Calculated properties

Compound & Functional & Shortest adsorbate-to-substrate Ti–Al bond distance [Å] & Shortest Ti_ads–Ti_surf distance [Å] & Shortest adsorbate-to-substrate C–Al bond distance [Å] & Shortest adsorbate-to-substrate I–Al bond distance [Å] & d_Ti–C of the adsorbed species [Å] & Maximum C-C bond length within the adsorbate [Å] \\
\hline
Ti(CH3CH(CH2)CH3)I3/Al3Ti(110) (Al-terminated) & rev-vdW-DF2 & 2.78 & 2.79 & 2.13 & 2.71 & 2.46 & 1.56 \\